DFT-HSE06 run on beta-BeO, Se substituting for Be, 12.5% Se substitution finished: lattice parameter a = 4.921 Å, c = 2.712 Å, mean distance between the dopant and its 4 nearest neighbours = 2.098 Å, change in average atomic volume = 15.55 %
sX-LDA run on Br5Fr4Rb (010) surface in Immm, #71, t_film = 14.5 Å finished: calculated E_g = 4.47 eV
DFT-HSE06 run on MnRh5In4 in P4/mmm finished: DOS near E_F (about ±0.2 eV) = 0.181 states/eV per atom, spin polarization ratio near the Fermi energy = 6.38 %, maximum spin magnetic moment on a single atom = 4.276 μ_B
DFT-HSE06 run on ScAu5 in P-62m, (10-10) surface, 4.3 Å film finished: work function Φ = 4.79 eV
r2SCAN+D3(BJ) run on Hf2Se4Te6Zr3 in Cm, #8 finished: ΔH_f = -1.23 eV per atom
mBEEF run on Mg3Y4Ga in P4/mmm, In substituting for Mg (next to 6 Mg and 8 Y), 1 in 12 (remark: doubtful: it includes the strain energy of another functional's geometry) finished: ΔE_sub = -1.27 eV
WC run on B2 VRu in Pm-3m, (110) surface, 6.3 Å film finished: DOS near E_F (about ±0.2 eV) = 1.000 states/eV per atom
SCAN run on AlSbTe3 in P-1, #2, Bi substituting for Sb, substituted fraction x = 1/6 finished: calculated gap between the highest occupied and lowest unoccupied levels = 0.027 eV
DFT-PBEsol run on YPtP in P-6m2, (11-20) surface, 6.1 Å film finished: DOS near E_F (about ±0.2 eV) = 0.377 states/eV per atom
rVV10 run on S4Te2VZr2 in Cm, #8, two-dimensional crystal, 1L finished: magnetic moment = 0.15 μB per atom
optB88-vdW run on Ga2MgTe4 in I-4, #82, Ca substituting for Mg, substituted fraction x = 1/5 finished: calculated largest E_g near the Fermi energy = 1.502 eV, calculated gap between the highest occupied and lowest unoccupied levels = 1.502 eV
DFT-HSE06 run on Nb2Mo in I4/mmm, (001) surface, 19.4 Å film finished: work function Φ = 3.79 eV
DFT-HSE06 run on Cd4Mg2Se5Te in Cm, #8 finished: lattice parameter a = 22.58 Å, length of lattice vector b = 4.359 Å, c = 7.553 Å, ρ = 4.837 g/cm3, ⟨d_NN⟩ = 2.630 Å, lattice angle β of the conventional cell = 109.5 °
r2SCAN+D3(BJ) run on Hf6In2S (111) surface in Fm-3m, #225, t_film = 21.0 Å finished: surface energy = 2.29 J/m²
DFT-HSE06 run on Ca2RhIn8 in P4/mmm finished: DOS near E_F (about ±0.4 eV) = 0.352 states/eV per atom
r2SCAN+rVV10 run on CrLiO4Rb in P6_3, #173, N substituting for O (5-fold site), substituted fraction x = 1/24 finished: ΔE_sub = 5.12 eV
DFT-PBEsol run on GaNi2Pt (100) surface in I-4m2, #119, t_film = 5.6 Å finished: DOS near E_F (about ±0.2 eV) = 1.292 states/eV per atom
GW (G0W0@r2SCAN) run on delafossite CuInO2, P substituting for In, substituted fraction x = 1/7 finished: calculated largest E_g near the Fermi energy = 1.902 eV, calculated gap between the highest occupied and lowest unoccupied levels = 1.902 eV
DFT-r2SCAN run on BiCuSr in P6_3/mmc, #194, Co substituting for Cu, substituted fraction x = 1/8 (remark: doubtful: the run may have ended in a false, metastable or unconverged electronic or spin state) finished: lattice parameter a = 4.633 Å, c = 8.921 Å, mean distance between the dopant and its 3 nearest neighbours = 2.654 Å, change in average atomic volume = -0.290 %
DFT-r2SCAN run on Ge2Hf2Ru (100) surface in P4/mbm, #127, t_film = 12.8 Å finished: ⟨d_NN⟩ = 2.596 Å, film thickness (nucleus to nucleus) = 12.07 Å, shortest interatomic distance = 2.479 Å
DFT-r2SCAN run on rocksalt CaO, Re substituting for Ca, substituted fraction x = 1/16 finished: lattice parameter a = 4.750 Å, change in average atomic volume = -2.756 %
DFT-r2SCAN run on La2Mg in Cmcm, #63 finished: ΔH_f = -0.08 eV per atom
vdW-DF3-opt1 run on Hf2SeTe5Zr in P3m1, #156 finished: DOS near E_F (about ±0.4 eV) = 0.283 states/eV per atom
SCAN+rVV10 run on Al5As5InP in P3m1, #156, neutral missing In atom, periodic cell with 48 atoms (remark: doubtful: the moment doesn't fit the electron count, so bands are partly filled on this k-mesh) finished: net spin magnetization integrated over the cell = 1.172 μ_B, maximum spin magnetic moment on a single atom = 0.320 μ_B